DFT results

[r²SCAN+rVV10//rev-vdW-DF2] CH3C overlayer on RuAl(110) with both Al and Ru exposed, slab cell with a surface area of 1.01 nm² (remark: not checked against measurements; the slab's lower magnetic state isn't used): adsorbate formation energy averaged over the layer, 8.9 nm⁻², with chemical potentials set by CH4(g) and H2(g) = 1.72 eV, adsorbate formation energy averaged over the layer, 9.9 nm⁻², with chemical potentials set by CH4(g) and H2(g) = 1.96 eV
[DFT (PBEsol)] substitutional C_O in an a-HfO2/a-SiO2 stack between TiN(001) electrodes with an O excess of 1.7 nm⁻², in the electrode's outer plane at interface 2 (with the amorphous SiO2), at a site bonded to 1 Si + 1 Ti, 8.6×10¹³ per cm² (remark: one site in one model; the defect moves or rebonds away from this site): Bader partial charge of C = -0.87 e
[LDA on r²SCAN+rVV10 geometries] free-standing HfO2 slab (parent phase: monoclinic P21/c, orientation: (-111), cation layers: 5), 1 HF adsorbed on each surface per 44 Å² cell (remark: not checked against measurements; sensitive to the arrangement of H): magnitude of the vacuum potential step across the slab = 0.00 eV
[r2SCAN meta-GGA] amorphous In-Ga-Zn oxide (In:Ga:Zn = 3:2:1), O atom (bonded to 1 In, 2 Ga and 1 Zn at 1.93 to 2.16 Å), defect-free, quenched sample 8 (remark: such values missed their lab check; a learned potential made the glass): ¹⁷O quadrupolar coupling constant C_Q = 1.04 MHz, EFG asymmetry parameter η = 0.67
[RPBE//rev-vdW-DF2] SiH4(ads) → SiH3(ads) + H(ads) on Si-terminated RhSi(011), MnP structure with axes b < a < c, at an Cl precoverage of 8.8 nm⁻², slab cell with a surface area of 1.58 nm² (remark: the saddle is mainly another motion than the bond's breaking; the reactant is unbound in this method, so this means little): activation energy (Ea) relative to the adsorbed reactant state = 1.00 eV
[TASK] O vacancy close to the Si(001)/Si2N2O interface, layer: amorphous Si2N2O, distance from interface 1: 1.9 Å, bonded atoms: 2 Si (remark: one site in one model; a metastable level in HSE06; the same calculation in HSE06 missed its lab check): E(+2/+1) − EV, with EV of Si = 0.14 eV
[r²SCAN on PBEsol geometries] cubic Nb [Im-3m], chlorine interstitial at a screw dislocation with Burgers vector b = 1/2⟨111⟩, slip vector 1/2⟨111⟩, line sense along ⟨111⟩, one defect per 8.5 Å of dislocation length (remark: this method missed its lab check in other metals): defect–dislocation binding energy, positive for attraction = 0.29 eV
[r2SCAN meta-GGA] cubic ScAl3 [Pm-3m], L1₂ structure, superimposed hydrostatic tension of 2 GPa, [111] tension, other stresses relaxed, stress and strain relative to the dilated cell: transverse strain along [1-10] at 1% tensile strain = -0.1 %, transverse strain along [1-10] at 2.5% tensile strain = -0.3 %, transverse strain along [1-10] at 5% tensile strain = -0.6 %, transverse strain along [1-10] at 7.5% tensile strain = -0.9 %, transverse strain along [1-10] at 10% tensile strain = -1.1 %, transverse strain along [1-10] at 12.5% tensile strain = -1.2 %